Computed values

* Bi2 O2 Se1 in I4/mmm, +2.4% [100]/[001] shear strain: DD-PBE0 calculated band gap 0.81 eV
* Ag1 Ga2 Li1 Te4 in I-4, ε_[110] = +1.2%, uniaxial: r²SCAN+D4 calculated band gap 1.53 eV
* Al2 Nb3 V3 in I4mm: LDA calculated band gap 0.00 eV
* Mo1 Ru1 Zr2 in Fm-3m: r²SCAN+rVV10+SOC calculated band gap 0.00 eV
* Hf4 Si4 Ta1 W3 in I-42m, -1.5% equibiaxial strain in (001): HISS calculated band gap 0.00 eV
* ReWS2Se2 in Cm: rVV10 calculated band gap 0.00 eV
* Ga3AlN4 in P3m1, +2.4% biaxial strain in the (0001) plane: r2SCAN calculated band gap 2.51 eV [observed: Al0.25Ga0.75N (alloy): optical gap 4.2 eV (film, nanostructure, 10 K, approximate absorption edge, waveguide layer in GaN quantum dot heterostructure, photoluminescence excitation)]
* Al4 Bi1 In1 Sb4 in Cm: HSE06 calculated band gap 1.39 eV
* Cl3 Li1 Zn1 in Cmc21: RS-DDH calculated band gap 7.16 eV
* Ag3 As4 Au1 Ca4 in Imm2: PBEsol calculated band gap 0.00 eV
* Cu2 Sn1 Te3 in Imm2: HSE06 (remark: doubtful) calculated band gap 0.21 eV
* Ag2 Cu2 Te4 Ti1 in I-42m, (001) in-plane biaxial strain of +1.5%, no out-of-plane cell relaxation: mBEEF calculated band gap 1.16 eV
* Ba1 S1 in R3m, fixed SrS cell: GW (G₀W₀@r²SCAN) calculated band gap 3.36 eV [observed: unstrained Ba1 S1 (Fm-3m): band gap 4.0 eV]
* Sc2 Te1 in I4/mmm, +3% equibiaxial strain in (001): HSE06 calculated band gap 0.00 eV
* Pt1 Ta5 in C2/m: PBEsol calculated band gap 0.00 eV
* Mg6CdZnSe8 in P4/mmm, on the lattice of Mg6CdZnS8: PBEsol calculated band gap 0.00 eV